formula, case, functional, remark, result
monolayer MoS2 with an adsorbed Mo_6 cluster, lowest-energy flat-lying configuration, r2SCAN+rVV10, -, "minimum Mo-Mo interatomic distance in the cluster 2.13 Å; distance to the nearest surface S atom 2.38 Å; cluster charge by Bader (QTAIM) partitioning 1.56 e; Σm_Hirshfeld over the cluster atoms (spin only) 1.5 μB; adhesion energy of the cluster to the support, without cluster relaxation energy (positive = attractive) 5.08 eV"
"a-InGaZnO4 (low density, 5.53 g/cc)", "Ga atom (bonded to 4 O; 3.26 Å from the defect) at interstitial H (charge -1; as a hydroxyl; nearest metals Zn at 2.4 Å, Zn at 2.5 Å, Zn at 2.7 Å, In at 3.2 Å and Ga at 3.3 Å)", HSE06 on r2SCAN geometries, "such values missed their lab check; a learned potential made the glass; it may ionize in a larger cell; metals trap two of the electrons, and in HSE06 such forms are almost never as stable as charge +1; includes a lasting rearrangement of the glass", NQCC C_Q for Ga-71 -19.2 MHz
amorphous In-Ga-Zn-O (In:Ga:Zn = 5:1:3), "O atom (bonded to 1 In, 1 Ga and 1 Zn at 1.80 to 2.19 Å), defect-free, melt-quenched sample 1", LAK on r2SCAN geometries, such values missed their lab check; a learned potential made the glass, ¹⁷O quadrupole coupling C_Q (eQV_zz/h) 4.83 MHz
bare Ru(0001), "band of the Mo-F stretch of F bonded to Mo (one mode per cell) at the reacting site after the step MoF6 → MoF5* + F*, 1.0 nm² cell", PBEsol, such values missed their lab check in r2SCAN+rVV10; the product may have lower forms, harm. freq. 676 cm-1